Computed values

## Pd2Cu3Rh [P4/mmm, no. 123]
DFT (PBEsol) results
maximum site-projected spin moment: 0.382 μ_B

## Ni3In [I4/mmm], (100) surface, 3.8 Å film
DFT (PBEsol) results
magnetic moment per atom: 0.3 μB per atom

## Ru4V3Sc [P4/mmm, no. 123]
r2SCAN meta-GGA results
electronic density of states near the Fermi level (within about 0.4 eV): 1.152 states/eV per atom

## PdCaSi [P2_1/c, no. 14], In on the Pd site, substituted fraction x = 1/8
HSE06 hybrid DFT results
substitution energy E_sub: 1.9 eV